Computed values

tetragonal RuS (space group #129) by r²SCAN+rVV10 -> DOS at the Fermi level 0.29 per eV per atom
cubic YMgZn4 (space group #216) by r²SCAN -> DOS at the Fermi level 0.32 per eV per atom
triclinic Ce4Pu3O12 (space group #2) by r²SCAN+U -> DOS at the Fermi level 1.20 per eV per atom
tetragonal PaMn2Si2C (space group #123) by r²SCAN -> DOS at the Fermi level 0.59 per eV per atom
CoNi2RhIr (space group P21/m) by r²SCAN -> DOS at the Fermi level 1.05 per eV per atom
trigonal Sr2Co3 (space group #164) by r²SCAN+rVV10 -> DOS at the Fermi level 0.60 per eV per atom
rhombohedral LaPt4Zn2Al (space group #166) by r²SCAN -> DOS at the Fermi level 0.39 per eV per atom
tetragonal Y2TiPt3Ge4 (space group #115) by r²SCAN -> DOS at the Fermi level 0.36 per eV per atom
monoclinic V3MnFe (space group #12) by r²SCAN -> DOS at the Fermi level 0.82 per eV per atom
tetragonal Sc6RuRh (space group #139) by r²SCAN -> DOS at the Fermi level 0.57 per eV per atom
tetragonal Sc2WNi9 (space group #123) by r²SCAN -> DOS at the Fermi level 0.33 per eV per atom
orthorhombic CuTa2Se5 (space group #63) by r²SCAN+rVV10 -> DOS at the Fermi level 0.47 per eV per atom